Crystal  Symmetry  Theory  Remark  Result  measured
rock-salt AgBr  Fm-3m  BLYP  -  NAC-corrected ω_max at Γ 107 1/cm; LO phonon frequency at Γ 107 1/cm  zone-centre LO phonon 17 meV, or 137 cm⁻¹
sulvanite VCu₃S₄  -  PBE0  -  NAC-corrected ω_max at Γ 477 1/cm  -
wurtzite AlN  P63mc  RPBE  -  NAC-corrected ω_max at Γ 869 1/cm  zone-centre LO phonon 912 cm⁻¹ (hexagonal, single crystal, E1, infrared spectroscopy)
cubic Fe₃O₄  -  revPBE+D3  D3 may have made this false; the same as without the splitting, since it is a metal in revPBE+D3  NAC-corrected ω_max at Γ 619 1/cm  -